Calculated properties

Compound & Space group & Case & Theory & Remark & Formation energy E$_f$ [eV] \\
\hline
NbW$_2$S$_3$Se$_3$ & No. 156 & neutral vacant Se site (site 1 of 3), pure-element reservoirs, 36-atom supercell & r²SCAN+rVV10 & - & 2.13 \\
Pt$_3$SeTe$_5$ & No. 157 & neutral Te-on-Pt antisite, pure-element reservoirs, 27-atom supercell & revTPSS & doubtful: it includes the strain energy of another functional's geometry & 1.64 \\
Sr$_2$TiPbO$_6$ & No. 14 & neutral vacant O site (site 1 of 3), pure-element reservoirs, 40-atom supercell & DFT-r2SCAN & - & 2.45 \\
Hf$_3$V$_8$Mo & No. 8 & neutral vacant vanadium site (site 2 of 4), pure-element reservoirs, 36-atom supercell & r²SCAN+SOC & doubtful: it includes the strain energy of another functional's geometry & 2.41 \\
TaWS$_4$ & No. 187 & neutral vacant W site, pure-element reservoirs, 24-atom supercell & PET-OMAD-S (machine-learned potential) & doubtful: it includes the strain energy of another functional's geometry & 6.22 \\
Ge11Si & P-4m2 & neutral Ge vacancy (site 5 of 6), 48-atom cell, Ge-rich & DFT-r2SCAN & - & 2.76 \\
Ga$_2$AlAs$_3$ & No. 146 & neutral vacant As site (site 2 of 4), pure-element reservoirs, 48-atom supercell & DFT-HSE06 & doubtful: it includes the strain energy of another functional's geometry & 4.24 \\
LiTl$_2$TiCl$_6$ & No. 148 & neutral vacant Tl site, pure-element reservoirs, 40-atom supercell & DFT-PBEsol & - & 0.45 \\
Pb5Sn2Se7 & P-1 & neutral Pb-on-Se antisite (next to 4 Pb and 2 Sn), 28-atom cell, from the pure elements & DFT-HSE06 & doubtful: it includes the strain energy of another functional's geometry & 2.76 \\
Rh$_3$In$_4$ & No. 166 & neutral vacant Rh site (14-fold site), Rh-rich limit, 28-atom supercell & DFT-r2SCAN & - & 0.85 \\
BaPbCl$_4$ & No. 123 & neutral vacant Pb site, pure-element reservoirs, 24-atom supercell & PET-OMat-S (machine-learned potential) & - & 5.63 \\
Sr2CaPd3Sb4 & P-4m2 & neutral Sb vacancy (site 3 of 3), 30-atom cell, from the pure elements & DFT-PBEsol & - & 1.73 \\
tetraberyllium boride (Be$_4$B) & No. 129 & neutral vacant B site, B-rich limit, 40-atom supercell & MS-B86bl & - & 2.03 \\
Cs$_4$BeP$_2$ & No. 166 & neutral vacant Cs site (11-fold site), pure-element reservoirs, 28-atom supercell & WC & doubtful: it includes the strain energy of another functional's geometry & 1.56 \\
TiIr$_4$Zn$_2$Ga & No. 123 & neutral vacant Ti site, pure-element reservoirs, 32-atom supercell & r²SCAN+SOC & doubtful: it includes the strain energy of another functional's geometry & 5.25 \\
Ti$_2$TaNi$_2$Al$_5$ & No. 127 & neutral Ta-on-Ni antisite, pure-element reservoirs, 40-atom supercell & MACE-MPA-0 (machine-learned potential) & - & 2.47 \\
Zn2TiO4 & Imma & neutral Zn vacancy (4-fold site), 28-atom cell, from the pure elements & mBEEF & doubtful: it includes the strain energy of another functional's geometry & 5.59 \\
Au$_{15}$AgIn$_4$ & No. 123 & neutral vacant In site (site 2 of 2), pure-element reservoirs, 40-atom supercell & r²SCAN+SOC & doubtful: it includes the strain energy of another functional's geometry & 0.83 \\
SnSi4 & Cm & neutral Si-on-Sn antisite, 30-atom cell, Sn-rich & r²SCAN+rVV10 & - & -0.42 \\
Sc$_2$PtPd & No. 225 & neutral Pd-on-Sc antisite, pure-element reservoirs, 32-atom supercell & TM & - & 0.63 \\
Ge$_6$SiC & No. 1 & neutral vacant C site, pure-element reservoirs, 32-atom supercell & PET-OMat-S (machine-learned potential) & - & -1.37 \\
MgLa$_2$Cu$_3$Zn$_4$ & No. 115 & neutral La-on-Mg antisite, pure-element reservoirs, 40-atom supercell & DFT-HSE06 & doubtful: it includes the strain energy of another functional's geometry & 0.34 \\
Pb3SnS4 & R-3m & neutral Sn interstitial, 32-atom cell, from the pure elements & SevenNet-l3i5 (machine-learned potential) & - & 2.32 \\
Sr$_2$Pd$_3$Ge & No. 166 & neutral vacant Sr site, pure-element reservoirs, 24-atom supercell & DFT-r2SCAN & - & 0.75 \\